Simulation summary

We ran rev-vdW-DF2//r2SCAN+rVV10 on the reaction Ru(chd)(CO)3 → Ru(chd)(CO)2* + CO (Ru(chd)(CO)3 = tricarbonyl(1,3-cyclohexadiene)ruthenium) at a full inhibitor layer of bis(dimethylamino)dimethylsilane (bound by SiMe2(NMe2)2 + H* → SiC4H12N* + C2H7N; 0.7 per nm²) on methylated amorphous SiO2 (a model of SiOCH), with 2.8 Si-CH3 and 1.4 OH per nm² (1.45 nm² cell) (remark: not checked against measurements; one patch of a glass that a learned potential made; the slab may have a lower form) and found that its E(separated products) − E(separated reactants) is 1.59 eV.